We ran PBE on Pt3Zn3SnSb (space group Pmm2) (-0.75% biaxial strain in the (100) plane) and found that its first-shell Sb bond distance (max.) is 3.051 Å and its lattice strain Δd/d0 of the (100) planes is 1.106 %.
We ran PBEsol on InGaPSb (space group Cm) (-1.6% uniaxial strain along [001]) and found that its first-shell Sb bond distance (max.) is 2.863 Å and its average transverse strain is 0.551 %.
When Al4P2AsSb (space group Pmm2) (at 2 GPa) is calculated with PBEsol, the first-shell Sb bond distance (max.) is 2.592 Å and the relative volume variation is -2.555 %.
When In3Al3AsSb5 (space group Pmm2) (-1% biaxial strain in the (001) plane) is calculated with r2SCAN, the first-shell Sb bond distance (max.) is 2.800 Å and the lattice strain Δd/d0 of the (001) planes is 1.020 %.
When AuSn2Sb2 (space group C222) (-1.5% uniaxial strain along [100]) is calculated with r2SCAN, the first-shell Sb bond distance (max.) is 3.101 Å.
When antimony sulfobromide (space group Pnma) (-1.2% biaxial strain in the (100) plane) is calculated with PBE+D3(BJ), the first-shell Sb bond distance (max.) is 2.937 Å and the lattice strain Δd/d0 of the (100) planes is 0.979 %.
When Bi2SbGaTe6 (space group Cm) (-1.5% biaxial strain in the (100) plane) is calculated with rev-vdW-DF2, the first-shell Sb bond distance (max.) is 3.314 Å and the lattice strain Δd/d0 of the (100) planes is 1.821 %.
When InGa3Sb4 (space group Pm) (-4.5% uniaxial strain along [001]) is calculated with PBE, the first-shell Sb bond distance (max.) is 2.845 Å and the average transverse strain is 1.157 %.
When Ni2InSb (space group Pmn21) (-3% uniaxial strain along [001]) is calculated with PBEsol, the first-shell Sb bond distance (max.) is 2.658 Å and the average transverse strain is 1.106 %.
When In8AsPSb6 (space group Imm2) is calculated with r2SCAN, the first-shell Sb bond distance (max.) is 2.857 Å.
We ran PBEsol on InGa2AlSb4 (space group Pmm2) and found that its first-shell Sb bond distance (max.) is 2.791 Å.
When Bi3SbTe6 (space group Pm) (-2.4% uniaxial strain along [100]) is calculated with r2SCAN+D3(BJ), the first-shell Sb bond distance (max.) is 3.236 Å and the average transverse strain is 0.809 %.
When iron(III) antimonate (space group Cmmm) (+2.4% uniaxial strain along [010]) is calculated with r2SCAN, the first-shell Sb bond distance (max.) is 2.013 Å and the average transverse strain is -0.318 %.
We ran PBE on InGa3N3Sb (space group Pmm2) (+1.6% uniaxial strain along [100]) and found that its first-shell Sb bond distance (max.) is 3.315 Å and its average transverse strain is -0.565 %.
When Sb2STe2 (space group Cm) (at 4.5 GPa) is calculated with r2SCAN+D3(BJ), the first-shell Sb bond distance (max.) is 3.114 Å and the relative volume variation is -12.74 %.
We ran r2SCAN+D3(BJ) on BiSbSeTe2 (space group C2/m) (-0.8% biaxial strain in the (100) plane) and found that its first-shell Sb bond distance (max.) is 3.059 Å and its lattice strain Δd/d0 of the (100) planes is 0.834 %.